RPBE//r2SCAN+rVV10 run on MgF2(110), ligand transfer F* + SiCl3(CH3) → Cl* + SiFCl2(CH3), which hands Cl to a top Mg atom (originally bonded to 5 F), 1.58 nm² cell (remark: r2SCAN+rVV10 missed its lab check on barriers) finished: activation barrier relative to the adsorbed state = 0.91 eV, transition state energy with respect to the separated reactants = 0.96 eV, reverse activation energy from the adsorbed products = 0.33 eV
HSE06-D3(BJ)//r2SCAN+rVV10 run on (10-10) surface of β-Si3N4 terminated by NH2 (4.5 nm⁻²) and NH (4.5 nm⁻²), etch step (*N)Si(OH)3 + H2O(g) + H2O(g) → *NH + H2O(g) + Si(OH)4(g) (H2O breaking the last Si-N back bond, with a second H2O as the proton's relay; once the site has reacted with 2 H2O; the site also has a dative bond to *NH2), cell area 1.32 nm² (remark: r2SCAN+rVV10 missed its lab check on barriers; a barrierless path may exist; a higher saddle may lie on the way; a lower path may exist) finished: activation barrier relative to the adsorbed reactants = 1.35 eV, TS energy relative to isolated reactants = 0.03 eV, energy barrier for the reverse reaction, starting from an intermediate = 1.97 eV, overall energy barrier (largest increase from any state to a subsequent one, including desorption) = 1.86 eV